First-principles data

formula; space group; method; density of states within about 0.4 eV of the Fermi level [states/eV per atom]
zirconium ruthenium silicide (Zr2Ru12Si7); P-6; DFT-PBEsol; 0.800
hafnium niobium nitride (Hf5NbN6); P-6m2; SOGGA; 0.265